DFT results

Q: What does GW (G₀W₀@PBE) give for trigonal Al3 In1 N4 [P3m1]?
A: The calculated band gap is 2.59 eV.

Q: What does PET-OMat-S (machine-learned potential) give for CdZnW2O8 [P2]?
A: The volume is 12.4 Å³/atom.

Task: estimate the PBE result for tetragonal Co4 La1 P4 Pr1 [P4/mmm].
Answer: volume 15.8 Å³/atom

Q: What does PBE+D3(BJ) give for trigonal Ga1 In3 Se3 Te1 [P3m1] (shear strain of +1.5% between the [11$\bar{2}$0] and [1$\bar{1}$00] directions)?
A: The mean distance to the nearest neighbour is 2.646 Å, the shortest distance from Te to its first shell of neighbours is 2.799 Å and the longest distance from Te to its first shell of neighbours is 2.799 Å.